First-principles data

crystal; space group; theory; calculated minimum direct band gap [eV]
BaNb₂O₄; Pbcm; r2SCAN; 1.00